Simulation summary

BN in F-43m, interstitial Mo, with the pure elements as reservoirs; HSE06 (remark: a lower state may be missing; a hybrid suits this metal reservoir poorly; not checked against measurements); formation energy at the VBM for charge state +3 12.13 eV; formation energy at the VBM for charge state +2 13.61 eV
clean W(110), reaction Hf(OiPr)4 → Hf(OiPr)3* + OiPr* (Hf(OiPr)4 = tetraisopropoxohafnium) at a full inhibitor layer of acetylacetone (enol) (bound by Hacac → C5H7O2* + ½ H2; 2.7 per nm²), 1.48 nm² cell; optB88-vdW//r2SCAN+rVV10 (remark: not checked against measurements); reaction energy with the products still adsorbed, referenced to the separated reactants 0.76 eV
amorphous multicomponent oxide with In, Ga and Zn cations in a mole ratio of 2:1:1, O atom (bonded to 1 In, 1 Ga and 1 Zn at 1.90 to 2.07 Å), defect-free, quenched sample 4; LAK on r2SCAN geometries (remark: such values missed their lab check; a learned potential made the glass); ¹⁷O QCC (C_Q) 5.55 MHz
zinc-blende SiGe in F-43m, Cr on Si's site, an ordered alloy, net spin 2 μB at charge 0 and 3 μB at charge -1; r2SCAN (remark: may be a broken-symmetry spin state; such values missed their lab check); emission FWHM at 0 K for hole capture in charge state -1 0.09 eV
AlN (wurtzite), Lu content 33.3% of cation sites, (0001) film at +2% biaxial strain, one quasi-random Al32Lu16N48 cell; PBEsol (remark: the same calculation in r2SCAN+rVV10 missed its lab check); thickness-extensional coupling factor squared, k_t² 26.5 %
(Ga, Lu)-codoped w-AlN with Ga on 12.5% and Lu on 12.5% of cation sites, stress-free, one quasi-random Al36Ga6Lu6N48 cell; r2SCAN; open-circuit longitudinal sound velocity along the c axis 8.40 km/s
SF$_{6}$ on bare C-type (bixbyite) In$_{2}$O$_{3}$(111), coverage 0.56 per nm², intact; HSE06-D3//r2SCAN+rVV10 (remark: not checked against measurements); electronic adsorption energy ΔE$_{ads}$, exothermic negative -0.36 eV
RuCl2(CO)3 on the (0001) surface of ruthenium; detailed balance with unit sticking on r2SCAN+rVV10//rev-vdW-DF2 (remark: the same calculation in rev-vdW-DF2 missed its lab check on binding energies; some starts fell apart, so it may be short-lived); log10 of the thermal desorption rate constant k$_{des}$ in s⁻¹ at 200 °C -39.2; log10 of the thermal desorption rate constant k$_{des}$ in s⁻¹ at 300 °C -29.3; log10 of the thermal desorption rate constant k$_{des}$ in s⁻¹ at 400 °C -22.4
Si(111) capped by a monolayer of H, one on each topmost Si, etch step (*Si)3SiH + Cl2(g) → (*Si)3SiCl + HCl(g) (Cl2 replacing H), 1.15 nm² cell; RPBE//r2SCAN+rVV10 (remark: not checked against measurements); binding energy of the reactant on the surface before reaction (negative if bound) 0.15 eV; ΔE (separated reactants → separated products) -2.46 eV; reaction energy with products still adsorbed, relative to the separated reactants -2.41 eV; energy to desorb the gaseous product -0.05 eV
a-Al$_{2}$O$_{3}$ slab with 7.2 surface OH per nm², WCl5 adsorbed on a full inhibitor layer of aniline (bound by aniline + OH* → C6H6N* + H2O; 4.5 per nm²), 1.11 nm² cell, gas at 10 Pa; transition-state theory on optB88-vdW//r2SCAN+rVV10 (remark: not checked against measurements; one patch of a glass that a learned potential made; the slab has a lower form; with estimated vibrations); log10 of the equilibrium fractional coverage by the intact molecule at 400 °C, ignoring reactions -9.3
SiMe3Cl adsorbed on a free monolayer of MoS2, coverage 0.72 per nm², intact; r2SCAN+rVV10; Q$_{Bader}$(adsorbate), net 0.00 e; E$_{vac}$(after adsorption) − E$_{vac}$(before adsorption) -0.29 eV
HexSH adsorbed on dried amorphous SiO2, with strained, exposed Si and 1.4 free OH per nm², coverage 0.69 per nm², intact; RPBE-D3//r2SCAN+rVV10 (remark: the same calculation in r2SCAN+rVV10 missed its lab check; one small patch, and a learned potential made the glass; the surface is metastable, as it has a lower form); electronic adsorption energy ΔE$_{ads}$, exothermic negative -1.21 eV
gas-phase dissociative ionization e⁻ + NiF(dmamp) → NiF + dmamp⁺ (rearranged) + 2 e⁻, dmamp: 1-dimethylamino-2-methyl-2-propoxo; r2SCAN-D4//ωB97X-D3(BJ) (remark: not checked against measurements; an electronic state is unsure); 0 K thermochemical limit for the reaction 9.70 eV
GaN(0001), with three Cl for every four top Ga atoms, etch step *GaCl2 + *N + HF(g) + HF(g) → *GaCl2-F + *N-H + HF(g) (HF splitting its H-F bond over GaCl2 and N, with a second HF as the proton's relay), 1.05 nm² cell; HSE06-D3(BJ)//r2SCAN+rVV10 (remark: not checked against measurements; the polar slab has an unscreened field); pre-reaction coadsorption energy of both molecules, negative when bound -0.89 eV
gaseous ScFCl2, name: dichlorofluoroscandium; ωB97M-V//ωB97X-D3(BJ) (remark: not checked against measurements); VIE 11.83 eV; adiabatic ionization energy 10.90 eV; vertical first electron affinity 1.32 eV; EA_ad 1.60 eV; anion VDE 1.86 eV
non-crystalline InGaZnO$_{4}$ formed by cooling at 3 kelvin per picosecond, O atom (bonded to 1 Ga and 2 Zn; to 1 In, 1 Ga and 2 Zn without the defect; 3.56 Å from the defect) at an O vacancy holding one H (charge -1; as H on metal; the missing O was bonded to 2 In, 1 Ga and 1 Zn; nearest metals Zn at 1.7 Å, Ga at 1.7 Å, In at 2.0 Å, In at 2.3 Å and Zn at 3.2 Å); HSE06 on r2SCAN geometries (remark: such values missed their lab check; a learned potential made the glass; it may ionize in a larger cell; metals trap two of the electrons, and in HSE06 such forms are almost never as stable as charge +1); ¹⁷O QCC (C_Q) 4.01 MHz